Calculated properties

## Zn₂HfO₄ in C2/m, neutral vacant zinc site
r2SCAN results
total magnetic moment change ΔM upon vacancy formation: 0.00 μ_B

## double perovskite strontium aluminum tantalate, neutral vacant aluminum site
r2SCAN results
total magnetic moment change ΔM upon vacancy formation: 1 μ_B

## InSiSe3 in R-3, neutral Se vacancy
HSE06+D3 results
total magnetic moment change ΔM upon vacancy formation: 0.00 μ_B

## Sm2RuGa3 in P63/mmc, neutral Ga vacancy
r2SCAN results
remark: 4f moments left out
total magnetic moment change ΔM upon vacancy formation: 0.00 μ_B

## MnGe₂Se₄ in R3̄m, neutral vacant germanium site
r2SCAN results
total magnetic moment change ΔM upon vacancy formation: 0.44 μ_B

## Ra₂NiScPO₃ in P4/nmm, neutral vacant oxygen site
r2SCAN results
total magnetic moment change ΔM upon vacancy formation: 0.91 μ_B

## Hg₂W₂O₇ in P2/c, neutral vacant oxygen site
r2SCAN results
total magnetic moment change ΔM upon vacancy formation: 0.00 μ_B

## Ag₂HgGeTe₂Se₂ in C2, neutral vacant selenium site
r²SCAN+rVV10 results
total magnetic moment change ΔM upon vacancy formation: 0.00 μ_B

## CaFeO(AsO₄) in P2₁2₁2₁, neutral vacant iron site
r²SCAN+U results
total magnetic moment change ΔM upon vacancy formation: 2 μ_B

## Sc₂PdCu in P4/mmm, neutral vacant scandium site
r2SCAN results
total magnetic moment change ΔM upon vacancy formation: 0.00 μ_B

## ε-silver vanadium oxide in C2/m, neutral vacant oxygen site
r2SCAN results
remark: unsure
total magnetic moment change ΔM upon vacancy formation: 0.00 μ_B

## ordered CdTe₀.₈S₀.₂ in R3m, neutral vacant cadmium site
r²SCAN+rVV10 results
total magnetic moment change ΔM upon vacancy formation: 0.00 μ_B

## CeIrIn₂ in Cmcm, neutral vacant indium site
r2SCAN results
total magnetic moment change ΔM upon vacancy formation: 0.19 μ_B

## LiSnTe2 in R-3m, neutral Sn vacancy
r2SCAN results
total magnetic moment change ΔM upon vacancy formation: 0.00 μ_B

## BaSr₃Ti₄O₁₂ in P4/mmm, neutral vacant oxygen site
r2SCAN results
total magnetic moment change ΔM upon vacancy formation: 0.00 μ_B

## Sc₄TiN₄ in I4/m, neutral vacant nitrogen site
r2SCAN results
total magnetic moment change ΔM upon vacancy formation: 0.81 μ_B

## Ba₇Sr₅Mo₄N₁₆ in P2₁, neutral vacant nitrogen site
r2SCAN results
total magnetic moment change ΔM upon vacancy formation: 1 μ_B

## CuHf₄N₃ in R3̄m, neutral vacant nitrogen site
r2SCAN results
total magnetic moment change ΔM upon vacancy formation: 0.00 μ_B

## ordered W₀.₅Mo₀.₅O₂ in Cmmm, neutral vacant oxygen site
r²SCAN+U results
total magnetic moment change ΔM upon vacancy formation: 2 μ_B

## CuGa₃As₂Te₂ in P4̄m2, neutral vacant gallium site
r2SCAN results
total magnetic moment change ΔM upon vacancy formation: 0.00 μ_B

## Rb₂SbBr₅ in Pnma, neutral vacant bromine site
r²SCAN+rVV10 results
total magnetic moment change ΔM upon vacancy formation: 1 μ_B

## ferroelectric LiNbO3 in R3c, neutral O vacancy
r2SCAN results
total magnetic moment change ΔM upon vacancy formation: 0.00 μ_B

## KHo₂CuSe₄ in Cmcm, neutral vacant copper site
r2SCAN results
remark: 4f moments left out
total magnetic moment change ΔM upon vacancy formation: 0.00 μ_B

## silver orthophosphate in P4̄3n, neutral vacant oxygen site
HSE06 results
total magnetic moment change ΔM upon vacancy formation: 0.00 μ_B

## La₃Zr₅N₈ in R3̄m, neutral vacant nitrogen site
r2SCAN results
total magnetic moment change ΔM upon vacancy formation: 0.00 μ_B

## LiBiSiO₄ in Pnma, neutral vacant silicon site
r2SCAN results
total magnetic moment change ΔM upon vacancy formation: 2 μ_B

## ordered Mg₀.₂Zn₀.₈O in Cmc2₁, neutral vacant oxygen site
r2SCAN results
total magnetic moment change ΔM upon vacancy formation: 0.00 μ_B

## barium trisulfide in P4̄2₁m, neutral vacant sulfur site
r²SCAN+rVV10 results
total magnetic moment change ΔM upon vacancy formation: 0.00 μ_B

## 6H-perovskite Ba₃SmIr₂O₉, neutral vacant oxygen site
r2SCAN results
remark: 4f moments left out
total magnetic moment change ΔM upon vacancy formation: 4.55 μ_B

## Ba4AsBr5 in Immm, neutral Br vacancy
r²SCAN+rVV10 results
total magnetic moment change ΔM upon vacancy formation: 1 μ_B

## LaPtInH₂ in P6₃/mmc, neutral vacant lanthanum site
r2SCAN results
total magnetic moment change ΔM upon vacancy formation: 0.00 μ_B

## LuBiTe₃ in R3m, neutral vacant tellurium site
r²SCAN+rVV10 results
total magnetic moment change ΔM upon vacancy formation: 0.00 μ_B